First-principles data

Q: What does GGA-PBEsol give for Ti diffusion along the [1-100] symmetric tilt boundary with a (11-21) boundary plane in hcp Ru (remark: the same calculation in r2SCAN missed its lab check)?
A: The migration energy of the Ti–vacancy pair on Ru sites along [1-100] is 1.55 eV and the migration energy of the Ti–vacancy pair on Ru sites along [11-2-6] is 1.57 eV.